With r²SCAN, we obtain for an O atom (bonded to 1 In, 2 Ga and 1 Zn; 3.39 Å from the defect) at an O vacancy holding one H (charge +1; as H on metal; the missing O was bonded to 1 In, 1 Ga and 1 Zn; nearest metals In at 1.7 Å, Zn at 2.1 Å, Ga at 2.4 Å, In at 3.2 Å and In at 3.4 Å) in non-crystalline In–Ga–Zn oxide with [In]:[Ga]:[Zn] = 2:3:1 (remark: not checked against measurements; a learned potential made the glass; includes a lasting rearrangement of the glass; without the cell's charged background, about 0.2 eV higher per unit of positive charge; with the core hole its sign may differ) an initial-state O 1s core-level shift (CLS) from the mean O binding energy in the defect-free film of 0.27 eV and an initial-state contribution to the O 1s binding energy shift, referenced to the same atom with no defect present of -0.07 eV.

Calculations on an O atom (bonded to 3 Ga; 2.88 Å from the defect) at an O vacancy (charge +2; the missing O was bonded to 3 Ga; nearest metals Ga at 2.4 Å, Ga at 2.7 Å, Ga at 2.9 Å, Ga at 3.3 Å and Ga at 3.5 Å) in non-crystalline In–Ga–Zn oxide with [In]:[Ga]:[Zn] = 1:4:1 with r²SCAN (remark: not checked against measurements; a learned potential made the glass; without the cell's charged background, about 0.2 eV higher per unit of positive charge; with the core hole its sign may differ) yield an initial-state O 1s core-level shift (CLS) from the mean O binding energy in the defect-free film of 0.15 eV and an initial-state contribution to the O 1s binding energy shift, referenced to the same atom with no defect present of 0.07 eV.

Calculations on an O atom (bonded to 3 In and 1 Zn; 3.16 Å from the defect) at an O vacancy (charge +2; the missing O was bonded to 2 In, 1 Ga and 1 Zn; nearest metals In at 2.3 Å, Zn at 2.5 Å, Ga at 2.8 Å, In at 2.8 Å and Ga at 3.0 Å) in amorphous In-Ga-Zn oxide (In:Ga:Zn = 1:1:2) with r²SCAN (remark: not checked against measurements; a learned potential made the glass; without the cell's charged background, about 0.2 eV higher per unit of positive charge; with the core hole its sign may differ) yield an initial-state O 1s core-level shift (CLS) from the mean O binding energy in the defect-free film of 0.12 eV and an initial-state contribution to the O 1s binding energy shift, referenced to the same atom with no defect present of 0.35 eV.

With r²SCAN, we obtain for an O atom (bonded to 1 In and 2 Ga; 3.07 Å from the defect) at interstitial H (charge +1; as a hydroxyl; nearest metals Ga at 2.3 Å, In at 2.6 Å, In at 2.8 Å, Ga at 3.1 Å and In at 3.2 Å) in amorphous In-Ga-Zn oxide (In:Ga:Zn = 2:1:1) (remark: not checked against measurements; a learned potential made the glass; includes a lasting rearrangement of the glass; without the cell's charged background, about 0.2 eV higher per unit of positive charge; with the core hole its sign may differ) an initial-state O 1s core-level shift (CLS) from the mean O binding energy in the defect-free film of -0.19 eV and an initial-state contribution to the O 1s binding energy shift, referenced to the same atom with no defect present of 0.05 eV.

Calculations on an O atom (bonded to 1 In, 1 Ga and 1 Zn; 3.84 Å from the defect) at interstitial H (charge +1; as a hydroxyl; nearest metals Ga at 2.2 Å, Ga at 2.4 Å, Zn at 2.5 Å, In at 3.0 Å and In at 3.0 Å) in amorphous In-Ga-Zn oxide (In:Ga:Zn = 3:2:1) with r²SCAN (remark: not checked against measurements; a learned potential made the glass; without the cell's charged background, about 0.2 eV higher per unit of positive charge; with the core hole its sign may differ) yield an initial-state O 1s core-level shift (CLS) from the mean O binding energy in the defect-free film of -0.06 eV and an initial-state contribution to the O 1s binding energy shift, referenced to the same atom with no defect present of 0.05 eV.

With r²SCAN, we obtain for an O atom (bonded to 2 In and 1 Zn; 2.93 Å from the defect) at interstitial H (charge -1; as H on metal; nearest metals Zn at 1.6 Å, In at 1.9 Å, Zn at 2.5 Å, Ga at 3.5 Å and Ga at 3.5 Å) in glassy InGaZnO₄ (remark: not checked against measurements; a learned potential made the glass; usually not the lowest form at this charge; without the cell's charged background, about 0.2 eV higher per unit of positive charge; with the core hole its sign may differ) an initial-state O 1s core-level shift (CLS) from the mean O binding energy in the defect-free film of -0.48 eV and an initial-state contribution to the O 1s binding energy shift, referenced to the same atom with no defect present of -0.06 eV.

With r²SCAN, we obtain for an O atom (bonded to 1 In and 2 Ga; 3.82 Å from the defect) at interstitial H (charge -1; as H on metal; nearest metals Ga at 1.5 Å, Ga at 2.3 Å, Ga at 2.9 Å, Ga at 3.3 Å and In at 3.4 Å) in non-crystalline In-Ga oxide of metal composition In:Ga = 1:5 (remark: not checked against measurements; a learned potential made the glass; usually not the lowest form at this charge; without the cell's charged background, about 0.2 eV higher per unit of positive charge; with the core hole its sign may differ) an initial-state O 1s core-level shift (CLS) from the mean O binding energy in the defect-free film of 0.38 eV and an initial-state contribution to the O 1s binding energy shift, referenced to the same atom with no defect present of 0.09 eV.

With r²SCAN, we obtain for an O atom (bonded to 1 In and 3 Zn; 3.16 Å from the defect) at an O vacancy (charge +2; the missing O was bonded to 4 Zn; nearest metals Zn at 2.2 Å, Zn at 2.2 Å, Zn at 2.3 Å, Zn at 2.6 Å and In at 2.9 Å) in amorphous In-Zn oxide (In:Zn = 1:5) (remark: not checked against measurements; a learned potential made the glass; without the cell's charged background, about 0.2 eV higher per unit of positive charge; with the core hole its sign may differ) an initial-state O 1s core-level shift (CLS) from the mean O binding energy in the defect-free film of 0.02 eV and an initial-state contribution to the O 1s binding energy shift, referenced to the same atom with no defect present of 0.06 eV.